Calculated properties

Task: estimate the PBEsol+DMFT result for LaNi2SnP (space group P4/nmm).
Answer: calculated band gap 0.00 eV

Task: estimate the HSE06 hybrid DFT result for phosphorus incorporated on the sulfur sublattice (site 3 of 4) in ordered Hg0.4Zn0.6S0.8Se0.2 (space group Cm) (1 in 20).
Answer: substitution energy 2.38 eV

Task: estimate the PET-OMAD-S (machine-learned potential) result for In substituting for W in WAlO4 (space group Cmmm) (1 in 4).
Answer: substitution energy 2.29 eV

Q: What does r²SCAN+D4 give for selenium incorporated on the iodine sublattice (5-fold site) in LaCs3I6 (space group P42/m) (1 in 24)?
A: The net spin moment of the cell is 1 μB and the largest spin moment on one atom is 0.649 μB.

Task: estimate the HSE06 hybrid DFT result for a neutral yttrium antisite on the magnesium site in AgYMg2 (space group Cmcm) (32-atom cell).
Answer: density of states within about 0.4 eV of the Fermi level 0.545 states/eV per atom

Task: estimate the SCAN+rVV10 result for a (100)-oriented Al2ZnW surface (space group I-4m2) (7.4 Å film).
Answer: density of states within about 0.2 eV of the Fermi level 0.396 states/eV per atom

Task: estimate the r2SCAN meta-GGA result for a (0001)-oriented Al4Cu2Fe surface (space group R-3m) (13.2 Å film).
Answer: net magnetic moment 0.14 μB/atom

Q: What does MACE-MPA-0 (machine-learned potential) give for thallium incorporated on the aluminum sublattice (site 3 of 3) in ordered In0.2Ga0.2Al0.6Sb (space group P1) (1 in 9)?
A: The substitution energy is 0.66 eV.

Q: What does DFT-LDA give for a (100)-oriented Ni2YSb2 surface (space group P4/nmm) (8.7 Å film)?
A: The density of states within about 0.2 eV of the Fermi level is 0.598 states/eV per atom.

Q: What does r2SCAN meta-GGA give for the (010) surface of TaNb3As2P2 (space group Cm) (8.4 Å film)?
A: The mean distance to the nearest neighbour is 2.485 Å, the distance between the film's outermost nuclei is 6.977 Å and the shortest distance between two atoms is 2.389 Å.

Q: What does DFT (PBEsol) give for a neutral zirconium antisite on the gallium site in GaZr4C2 (space group Cmcm) (42-atom cell)?
A: The density of states within about 0.4 eV of the Fermi level is 0.518 states/eV per atom.

Q: What does r2SCAN meta-GGA give for the (0001) surface of Mn3Fe (space group P63/mmc) (11.7 Å film)?
A: The surface energy is 2.88 J/m2.

Task: estimate the r2SCAN meta-GGA result for aluminum incorporated on the gallium sublattice (site 2 of 3) in Ga5In2Sb7 (space group I-4m2) (1 in 10).
Answer: substitution energy -0.06 eV

Task: estimate the MACE-MPA-0 (machine-learned potential) result for a (001)-oriented ordered In0.5GaAl0.5O3 surface (space group C2/c) (10.4 Å film).
Answer: surface energy 1.19 J/m2

Task: estimate the DFT (PBEsol) result for a (110)-oriented XA-type AlFeMn2 surface (6.0 Å film) (remark: doubtful).
Answer: surface energy 2.56 J/m2

Task: estimate the HSE06 hybrid DFT result for a (010)-oriented RhNb surface (space group P21/m) (13.6 Å film) (remark: doubtful: it includes the strain energy of another functional's geometry).
Answer: surface energy 2.54 J/m2

Task: estimate the vdW-DF3-opt2 result for the neutral tellurium vacancy (site 2 of 4) in a sheet of Sb6SeTe8 (30-atom cell, from the pure elements) (remark: doubtful: it includes the strain energy of another functional's geometry).
Answer: formation energy 1.36 eV

Q: What does DFT-LDA give for Ge substituting for As (site 1 of 2) in Zn2Sn2NAs3 (space group C2) (1 in 12) (remark: doubtful: the moment doesn't fit the electron count, so bands are partly filled on this k-mesh)?
A: The calculated gap between filled and empty levels is 0.000 eV.

Q: What does r²SCAN+rVV10 give for Sn4AuNi2 (space group R-3m)?
A: The density of states within about 0.2 eV of the Fermi level is 0.341 states/eV per atom.

Task: estimate the r²SCAN+D3(BJ) result for the neutral selenium vacancy in Zr2HfS4Se2 (space group P-3m1) (63-atom cell).
Answer: largest spin moment on one atom 0.214 μB

Q: What does HSE06 hybrid DFT give for a (100)-oriented Mo2Ti3WC6 surface (space group C2/m) (4.6 Å film)?
A: The density of states within about 0.2 eV of the Fermi level is 0.324 states/eV per atom.

Task: estimate the HSEsol+SOC result for a (11-20)-oriented NiSrH6 surface (space group R-3m) (4.7 Å film).
Answer: calculated smallest direct gap 4.411 eV

Q: What does r2SCAN meta-GGA give for zinc incorporated on the nickel sublattice (next to 4 Al and 8 Ni) in Al3Ni5 (space group Cmmm) (1 in 20)?
A: The lattice constant a is 6.516 Å, the lattice constant b is 7.454 Å, the lattice constant c is 3.768 Å, the mean distance from the doped site to its 12 nearest neighbours is 2.557 Å and the change in volume per atom is 0.890 %.

Task: estimate the DFT (PBEsol) result for the neutral phosphorus vacancy (site 3 of 3) in ordered InP0.6As0.2Sb0.2 (space group Cm) (30-atom cell, from the pure elements).
Answer: formation energy 2.42 eV